DFT results

C (space group Fd-3m), Cr on C's site, charge 0, spin 1, about Td symmetry, nucleus: C with 4 C at 1.50 to 1.56 Å, 2.57 Å from the atom with the most spin, mean of 12 alike by r2SCAN on HSE06 geometries (remark: in a test radical the isotropic part was over 25% off the all-electron value) => isotropic ¹³C hyperfine coupling a 15.5 MHz, axial ¹³C hyperfine coupling b (A∥ = a + 2b) 1.64 MHz
4H-silicon carbide, palladium on the silicon site, 4H polytype, charge -1, spin 3/2, on the hexagonal site of Si, about C3v symmetry, nucleus: C with 4 Si at 1.87 to 1.89 Å, 4.77 Å from the atom with the most spin, mean of 6 alike by DD-PBE0 on HSE06 geometries => isotropic ¹³C hyperfine coupling a 5.09 MHz, axial ¹³C hyperfine coupling b (A∥ = a + 2b) 1.16 MHz, net spin on the atom (in its Voronoi cell) 0.029 electrons
ZB indium(III) phosphide, carbon–carbon defect pair (C_P–C_P), charge +1, spin 1/2, about Cs symmetry, nucleus: C with 1 C at 1.26 Å and 1 In at 2.35 Å, part of the defect, 4.14 Å from the atom with the most spin by r2SCAN on HSE06 geometries (remark: this charge is never the stable one; in a test radical the isotropic part was over 25% off the all-electron value) => isotropic ¹³C hyperfine coupling a -5.32 MHz, axial ¹³C hyperfine coupling b (A∥ = a + 2b) 0.13 MHz
m-hafnia, yttrium–carbon defect pair (Y_Hf–C_O), charge +2, spin 1/2, on the O site with 3 Hf at a mean 2.08 Å, about C1 symmetry, nucleus: C with 2 O at 1.37 to 1.41 Å, 2 Hf at 2.30 to 2.52 Å and 1 Y at 2.66 Å, part of the defect and with the most spin by PBEsol on HSE06 geometries => isotropic ¹³C hyperfine coupling a 62.2 MHz, axial ¹³C hyperfine coupling b (A∥ = a + 2b) 52.0 MHz, net spin on the atom (in its Voronoi cell) 0.488 electrons
β-gallium(III) oxide, silicon–carbon defect pair (Si_Ga–C_O), charge 0, spin 1/2, on the Ga site with 4 O at a mean 1.84 Å and the O site with 3 Ga at a mean 1.87 Å, about C1 symmetry, nucleus: C with 1 Si at 1.77 Å and 2 Ga at 1.89 to 1.94 Å, part of the defect and with the most spin by HSE06 hybrid DFT => isotropic ¹³C hyperfine coupling a 76.3 MHz, axial ¹³C hyperfine coupling b (A∥ = a + 2b) 69.5 MHz, net spin on the atom (in its Voronoi cell) 0.798 electrons, net s spin on the atom (in its PAW sphere) 0.024 electrons, net p spin on the atom (in its PAW sphere) 0.391 electrons
α-aluminum oxide (space group R-3c, no. 167), magnesium–carbon defect pair (Mg_Al–C_O), charge 0, spin 1/2, about C1 symmetry, nucleus: C with 1 O at 1.57 Å and 3 Al at 1.94 to 2.05 Å, part of the defect and with the most spin by HSE06 hybrid DFT => isotropic ¹³C hyperfine coupling a 64.8 MHz, axial ¹³C hyperfine coupling b (A∥ = a + 2b) 72.9 MHz, net spin on the atom (in its Voronoi cell) 0.704 electrons, net s spin on the atom (in its PAW sphere) 0.023 electrons, net p spin on the atom (in its PAW sphere) 0.390 electrons